Crystal  Symmetry  System  Theory  Remark  Result
Al2PAs  P3m1  (11-20) surface, 11.9 Å film  HSE  -  VBM depth below vacuum 5.94 eV
PbSnTe$_2$ (lead tin telluride)  #123  (110)-oriented surface, 6.4 Å film  GGA-PBEsol  -  VBM depth below vacuum 4.17 eV
CrGeTe$_2$  #58  (001)-oriented surface, 8.1 Å film  GGA-PBEsol  -  surface energy 0.50 J/m^2
YAlN$_2$ (yttrium aluminum nitride)  #166  (11$\bar{2}$0)-oriented surface, 6.4 Å film  GGA-PBEsol  -  mean NN distance 1.969 Å; film thickness measured between the outermost atomic centers 5.340 Å; shortest nearest-neighbor distance 1.858 Å
LiAlO2  P41212  (001) surface, 7.9 Å film  GGA-PBE  -  VBM depth below vacuum 6.27 eV
Zn$_2$CdO$_3$ (zinc cadmium oxide)  #36  (100)-oriented surface, 5.1 Å film  BLYP+D3(BJ)  -  VBM depth below vacuum 5.94 eV
In$_2$AlSb$_3$ (indium aluminum antimonide)  #156  (11$\bar{2}$0)-oriented surface, 4.5 Å film  LDA  -  VBM depth below vacuum 4.98 eV
Al$_5$InN$_6$ (aluminum indium nitride)  #157  -  GGA-PBE  -  bulk elastic modulus 180 GPa
MoSTe  #164  2D sheet, 1 layer  PET-OMat-S+D3(BJ) (machine-learned potential)  -  E$_{form}$ -0.48 eV/atom
HfSn$_2$Te$_5$Se  -  2D sheet  GGA-PBEsol  doubtful  electron work function 5.28 eV
Al3P2As  Pmn21  (100) surface, 9.9 Å film  r2SCAN+D3(BJ)  -  EA 4.58 eV
Mg$_4$GeSiO$_8$  #46  neutral O vacancy defect (site 5 of 6), 28-atom cell, from the pure elements  MACE-MPA-0 (machine-learned potential)  -  formation enthalpy 6.89 eV
ordered Zn$_{0.25}$Cd$_{0.75}$Te  #215  -  Stillinger-Weber (force field)  -  ω$_{max}$(Γ) of the simulation cell 249.2 cm-1; E$_{mix}$ (ref. CdTe and ZnTe, both F$\bar{4}$3m) 7.734 meV per atom
NaLi$_3$Nb$_4$O$_{12}$ (sodium lithium niobium oxide)  #5  -  GGA-PBEsol  -  isotropic shear modulus μ (Hill approximation) 32.28 GPa; Young's modulus E in the Hill approximation 83.63 GPa; ω$_{max}$(Γ) of the simulation cell 811.1 cm-1; Poisson's ratio from the Hill-averaged bulk and shear moduli 0.295; polycrystalline longitudinal sound velocity 5.162 km s⁻¹; polycrystalline transverse sound velocity 2.782 km s⁻¹
ordered Ge$_{0.5}$Si$_{2.5}$N$_4$  #82  neutral N vacancy defect (next to 1 Ge and 2 Si), 28-atom cell  HSE06@PBE  -  calculated maximum bandgap in the neighbourhood of the Fermi energy 1.702 eV; calculated HOMO-LUMO gap 1.015 eV; cell spin magnetic moment 1 μB; largest local spin magnetic moment μ$_{spin}$ 0.165 μB
TaMoS$_4$ (tantalum molybdenum sulfide)  #6  2D sheet, 2 layers  PBE+D3(BJ)  -  cleaving energy 0.60 J/m^2
BaIr2P2  I4/mmm  S substituting for P, 1 in 10  GGA-PBEsol  -  energy of substitution 0.88 eV
scheelite ZrGeO$_4$  -  (001)-oriented surface, 10.5 Å film  PBE0@PBE  -  calculated minimum direct band gap 6.743 eV
AgHF$_2$  #166  Pb substituting for Ag, 1 in 8  GGA-PBEsol  -  cell length a 3.678 Å; lattice parameter c 14.67 Å; mean distance between the dopant and its 6 nearest neighbours 2.451 Å; change in cell volume per atom 3.190 %
Ga$_3$AlGeO$_8$  #8  -  r²SCAN  -  calculated maximum bandgap in the neighbourhood of the Fermi energy 3.337 eV; calculated HOMO-LUMO gap 3.337 eV
Na$_3$OCl  #221  Li substituting for Na, 1 in 24  r²SCAN  -  energy of substitution -0.52 eV
Bi$_2$O$_2$S  #139  N substituting for O, 1 in 10  GGA-PBEsol  -  largest local spin magnetic moment μ$_{spin}$ 0.186 μB
ordered In$_{0.5}$Ga$_{0.5}$Bi  -  thin (001)-oriented layer, about 15 Å thick, with Sb for the outermost Bi  GGA-PBEsol  -  electron work function 4.82 eV
ordered Ge$_{1.5}$Si$_{1.5}$N$_4$  #143  neutral N vacancy defect (site 3 of 8), 28-atom cell  GGA-PBEsol  -  calculated maximum bandgap in the neighbourhood of the Fermi energy 2.198 eV; calculated HOMO-LUMO gap 0.000 eV